Simulation summary

According to vdW-DF, Co3Ni4Cu3 (space group P3m1) (-1% biaxial strain in the (0001) plane) has a net magnetization of 0.65 Bohr magnetons per atom.